Sb_Pb in La₂PbS₄ [I4̄2d] (1 in 4) was studied in DFT-PBE (remark: doubtful), where its ΔE_sub equals 1.77 eV.